Computed values

Mn2NiAl3 (space group P4/mmm)
functional: BLYP
density of states within about 0.2 eV of the Fermi energy: 0.493 states/eV per atom
spin polarization ratio near the Fermi energy: -28.09 %
maximum atom-resolved spin moment: 2.129 μB

intermetallic MnCoIn (space group I4mm)
functional: PBEsol+SOC
density of states within about 0.2 eV of the Fermi energy: 0.650 states/eV per atom
maximum atom-resolved spin moment: 3.326 μB
largest absolute orbital contribution to an atom's magnetic moment: 0.070 μB

intermetallic WPd3Cu2 (space group P4/mmm), (001) biaxial strain, ε = +2%
functional: HSE
density of states within about 0.2 eV of the Fermi energy: 0.389 states/eV per atom

intermetallic CoNi4Cu3 (space group P2/m), +2% (001) biaxial strain, out-of-plane dimension fixed
functional: GGA-PBEsol
density of states within about 0.2 eV of the Fermi energy: 1.168 states/eV per atom
spin polarization ratio near the Fermi energy: -61.67 %
maximum atom-resolved spin moment: 1.781 μB
E(ε) − E(0): 12.33 meV/atom
half-trace of the in-plane stress tensor (compression negative): 8.727 GPa

intermetallic NbRu8 (space group I4/mmm)
functional: vdW-DF-C09
density of states within about 0.2 eV of the Fermi energy: 1.106 states/eV per atom

hcp Sn (space group P63/mmc)
functional: GGA-PBEsol
density of states within about 0.2 eV of the Fermi energy: 0.508 states/eV per atom
structural energy difference relative to the I4/mmm form: 5.70 meV/atom

Hg3Sn2Se5 (space group I4/mmm), on the lattice of Pb3Sn2Se5
functional: r²SCAN
density of states within about 0.2 eV of the Fermi energy: 0.280 states/eV per atom

CaPtInSn (space group Cmc21), at 2 GPa
functional: OFR2
density of states within about 0.2 eV of the Fermi energy: 0.329 states/eV per atom